Crystal  Symmetry  System  Functional  Remark  Result  observed
Rb2KAsCl3F3  Fmm2, #42  -  SevenNet-l3i5+D3(BJ) (machine-learned potential)  doubtful: the cell and its end members may not have kept one structure  excess enthalpy over a mechanical mixture of Fm-3m Rb2KAsF6 and Fm-3m Rb2KAsCl6 7.326 meV/atom  -
Pb3SiC2  -  F_{C} (4-fold site) in a sheet, 1 in 8  DFT-LDA  doubtful  density of states within about 0.4 eV of the Fermi energy 0.283 states/eV per atom  -
NaCl-type calcium sulfide  -  P_{S}, 12.5% P  DFT-LDA  -  net spin magnetic moment per cell 0.906 μ_B; maximum site-projected spin moment 0.253 μ_B  -
K2MgH4  I4/mmm, #139  Ca_{K}, under +3.6% of biaxial strain in the (001) plane, 1 in 18  r2SCAN meta-GGA  doubtful  net spin magnetic moment per cell 0.000 μ_B; maximum site-projected spin moment 0.000 μ_B  -
SiGe3O8  C2  -  HSE06+D3(BJ)  doubtful: it includes the strain energy of another functional's geometry  excess enthalpy over a mechanical mixture of P41212 SiO2 and P41212 GeO2 4.372 meV/atom  -
NiHgAl4(11-20)  R-3m, #166  4.1 Å film  DFT (PBEsol)  -  mean NN distance 2.426 Å; film thickness measured between the outermost atomic centers 2.584 Å; shortest interatomic distance d_min 2.330 Å  -
TaNb2Ge6  C222, #21  -  DFT (PBE)  -  formation enthalpy -0.31 eV per atom  -
Sr2AgAuBi2(11-20)  P-6m2, #187  9.8 Å film  DFT (PBE)  -  mean NN distance 2.957 Å; film thickness measured between the outermost atomic centers 8.073 Å; shortest interatomic distance d_min 2.774 Å  -
PtAu(10-10)  R-3m, #166  4.9 Å film  DFT (PBEsol)  -  work function φ 5.78 eV  -
TaGe2  P6222  (0001) surface, 11.2 Å film  r2SCAN meta-GGA  doubtful: it includes the strain energy of another functional's geometry  surface energy per unit area 1.88 J/m²  -
BaSrCuO3  Pmmn, #59  -  SevenNet-l3i5 (machine-learned potential)  -  formation enthalpy -2.01 eV per atom  -
ZrCuSiP  P4/nmm, #129  -  PBE+rVV10L  -  calculated E_gap 0.00 eV  -
InGaSeTe  P-6m2, #187  Si_{Ga}, under -0.5% of biaxial strain in the (0001) plane (on the ordered crystal's own axes), 1 in 8  SevenNet-0 (machine-learned potential)  doubtful: it includes the strain energy of another functional's geometry  energy of substitution 0.60 eV  -
hcp Ag  P63/mmc  -  DFT (PBEsol)  -  density of states within about 0.2 eV of the Fermi energy 0.290 states/eV per atom; mean magnitude of the group velocity on the Fermi surface 12.89 10⁵ m/s  -
Pt3S2Se4  C2/m  sheet, 1 layer  DFT-LDA  -  ionization potential 6.01 eV  -
gamma-TiCu(001)  P4/nmm, #129  5.8 Å film  DFT (PBEsol)  -  mean NN distance 2.556 Å; film thickness measured between the outermost atomic centers 4.077 Å; shortest interatomic distance d_min 2.517 Å  -
LiPd2Sn  Fm-3m  neutral Sn-on-Li antisite, 32-atom cell, from the pure elements  PET-MAD-S 1.6 (machine-learned potential)  -  ΔEf 1.56 eV  -
TiMoCo2Si2(010)  Pmc21, #26  6.9 Å film  DFT (PBEsol)  -  work function φ 4.11 eV  -
ordered Hf0.5Ti0.5O2(100)  Pmma, #51  3.9 Å film  MACE-MPA-0 (machine-learned potential)  -  surface energy per unit area 0.63 J/m²  -
SiO2  Cc  -  rVV10  -  calculated E_gap 5.21 eV  SiO2 (amorphous, fused silica): band gap 8.9 eV
Si3Ge2C3(110)  Fmm2, #42  4.7 Å film  DFT (PBEsol)  doubtful: the gap is so narrow that the bands may be crossed or inverted  calculated E_gap 0.08 eV  -
PtTe  R-3m, #166  neutral N_{i}, 28-atom cell  DFT (PBE)  -  density of states within about 0.4 eV of the Fermi energy 0.472 states/eV per atom  -
Li2Ag2SO  Immm, #71  -  SevenNet-0 (machine-learned potential)  -  Hill shear modulus 12.39 GPa; polycrystalline Young's modulus (Hill) 34.16 GPa; maximum zone-centre vibrational frequency of the computational cell 518.1 cm-1; excess enthalpy over a mechanical mixture of I4/mmm LiAgO and I4/mmm LiAgS 36.51 meV/atom; Hill-averaged Poisson ratio 0.378; longitudinal wave velocity of the polycrystalline aggregate 3.853 km/s  -
B4 magnesium sulfide(10-10)  -  3.5 Å film  LAK  -  surface energy per unit area 0.51 J/m²  -